r²SCAN run on amorphous indium gallium zinc oxide with an atomic ratio of In:Ga:Zn = 1:4:1, In atom (bonded to 5 O; 3.96 Å from the defect) at interstitial H (charge +1; as a hydroxyl; nearest metals Ga at 2.4 Å, In at 2.8 Å, Ga at 2.8 Å, Ga at 3.0 Å and In at 3.1 Å) (remark: not checked against measurements; a learned potential made the glass; without the cell's charged background, about 0.2 eV higher per unit of positive charge; with the core hole its sign may differ) finished: initial-state In 1s core-level shift (CLS) from the mean In binding energy in the defect-free film = 0.44 eV, ΔE_B(In 1s, initial state) with respect to the same site in the defect-free cell = 0.01 eV